crystal & space group & theory & remark & magnetic moment [μB per atom] \\
\hline
NaLaRu2O6 & No. 155 & r²SCAN & - & 0.40 \\
mullite-type Bi2Ga4O9 & - & r²SCAN & - & 0.00 \\
Ag2TeS3 & Cc & HSEsol & - & 0.00 \\
KCuThS3 & Cmcm & r²SCAN & - & 0.00 \\
IrI2Cl & No. 12 & r2SCAN+rVV10 & - & 0.00 \\
YCo2B6 & No. 51 & GGA-PBE & - & 0.00 \\
Ca2MnSF4 & No. 194 & r2SCAN+U & - & 0.00 \\
CsLuTiO4 & P4/nmm & HSE & - & 0.00 \\
Ti3Ru3SiP2 & P-62m & GGA-PBE & - & 0.00 \\
Nb4Hg & R-3m & r²SCAN & - & 0.00 \\
Tl3AsSe3 & No. 160 & r²SCAN & - & 0.00 \\
SrCrHO2 & No. 40 & r²SCAN & - & 0.00 \\
V5CP3 & No. 193 & GGA-PBE & - & 0.00 \\
Gd2InGe2 & No. 127 & r²SCAN & - & 0.00 \\
NaCaAl4 & No. 166 & r²SCAN & - & 0.00 \\
Sr2ZnSb2 & No. 72 & r2SCAN+rVV10 & - & 0.00 \\
tetragonal Sr3Ru2O7 & - & r²SCAN & the magnetic order is undecided & 0.34 \\
KCoSe2 & No. 122 & r2SCAN+rVV10 & - & 0.00 \\
In2TeSe2 & No. 169 & r2SCAN+rVV10 & - & 0.00 \\
TaV2B6 & No. 191 & r²SCAN & - & 0.00 \\
Nb5Se2 & I4/mmm & r2SCAN+rVV10 & - & 0.00 \\
BiSeI & No. 156 & r2SCAN+rVV10 & - & 0.00 \\
RbKMo2F6 & I422 & r2SCAN+U & - & 0.00 \\
Fe2(NH3)2S3 & No. 8 & r²SCAN & - & 0.00 \\